## amorphous InGaZnO4 of low density (5.53 g/cm³), Zn atom (bonded to 4 O; 3.30 Å from the defect) at an O vacancy holding two H (charge 0; as two H on metals; the missing O was bonded to 2 In and 2 Zn; nearest metals In at 2.0 Å, Zn at 2.2 Å, In at 2.3 Å, Zn at 2.5 Å and Zn at 3.5 Å)
HSE06 on r2SCAN geometries results
remark: such values missed their lab check; a learned potential made the glass
⁶⁷Zn quadrupole coupling C_Q (eQV_zz/h): -11.1 MHz

## amorphous In-Ga-Zn-O (In:Ga:Zn = 1:1:2), Zn atom (bonded to 4 O; 3.91 Å from the defect) at an O vacancy holding one H (charge +1; as H on metal; the missing O was bonded to 1 In, 1 Ga and 2 Zn; nearest metals In at 2.0 Å, Zn at 2.3 Å, Zn at 2.4 Å, Ga at 2.7 Å and Zn at 3.5 Å)
LAK on r2SCAN geometries results
remark: such values missed their lab check; a learned potential made the glass; includes a lasting rearrangement of the glass
⁶⁷Zn quadrupole coupling C_Q (eQV_zz/h): 11.5 MHz

## amorphous In-Ga-Zn-O (In:Ga:Zn = 2:1:2), Zn atom (bonded to 4 O; 3.12 Å from the defect) at interstitial H (charge -1; as a hydroxyl; nearest metals Ga at 2.5 Å, Ga at 2.6 Å, Zn at 2.7 Å, Zn at 2.7 Å and Zn at 3.0 Å)
HSE06 on r2SCAN geometries results
remark: such values missed their lab check; a learned potential made the glass; it may ionize in a larger cell; metals trap two of the electrons, and in HSE06 such forms are almost never as stable as charge +1; includes a lasting rearrangement of the glass
⁶⁷Zn quadrupole coupling C_Q (eQV_zz/h): 23.6 MHz

## amorphous indium-zinc oxide (1:3 In:Zn), Zn atom (neighbours O at 1.99, 1.99 and 1.99 Å; H at 1.62 Å; nearest metal Zn at 2.91 Å; 1.62 Å from the defect) at interstitial H (charge -1; as H on metal; nearest metals Zn at 1.6 Å, Zn at 1.8 Å, In at 2.2 Å, Zn at 2.6 Å and Zn at 3.4 Å)
LAK on r2SCAN geometries results
remark: such values missed their lab check; a learned potential made the glass; usually not the lowest form at this charge; includes a lasting rearrangement of the glass
⁶⁷Zn quadrupole coupling C_Q (eQV_zz/h): 10.6 MHz
asymmetry parameter η of the electric field gradient tensor: 0.66

## amorphous In-Ga-Zn-O (In:Ga:Zn = 4:2:3), Zn atom (bonded to 4 O at 1.91 to 2.08 Å), quenched structure 5, no defects
HSE06 on r2SCAN geometries results
remark: such values missed their lab check; a learned potential made the glass
⁶⁷Zn quadrupole coupling C_Q (eQV_zz/h): -20.1 MHz

## amorphous In-Ga-Zn-O (In:Ga:Zn = 1:3:6), Zn atom (bonded to 4 O at 1.85 to 2.13 Å), quenched structure 3, no defects
r2SCAN meta-GGA results
remark: such values missed their lab check; a learned potential made the glass; the sign means little, as η is near 1
⁶⁷Zn quadrupole coupling C_Q (eQV_zz/h): 30.1 MHz
asymmetry parameter η of the electric field gradient tensor: 0.99

## amorphous In-Ga-Zn-O (In:Ga:Zn = 2:1:1), Zn atom (bonded to 4 O at 1.89 to 2.13 Å), quenched structure 5, no defects
r2SCAN with semicore states results
remark: such values missed their lab check; a learned potential made the glass
⁶⁷Zn quadrupole coupling C_Q (eQV_zz/h): -26.4 MHz

## amorphous In-Ga-Zn oxide (In:Ga:Zn = 5:1:6), Zn atom (bonded to 5 O; 3.45 Å from the defect) at an O vacancy (charge +2; the missing O was bonded to 2 In and 2 Zn; nearest metals Zn at 2.0 Å, Zn at 2.4 Å, In at 2.4 Å, In at 2.7 Å and Zn at 3.0 Å)
HSE06 on r2SCAN geometries results
remark: such values missed their lab check; a learned potential made the glass
⁶⁷Zn quadrupole coupling C_Q (eQV_zz/h): -18.9 MHz

## amorphous gallium-zinc oxide (1:1 Ga:Zn), Zn atom (bonded to 5 O at 1.92 to 2.38 Å), quenched structure 2, no defects
HSE06 on r2SCAN geometries results
remark: such values missed their lab check; a learned potential made the glass
⁶⁷Zn quadrupole coupling C_Q (eQV_zz/h): -25.9 MHz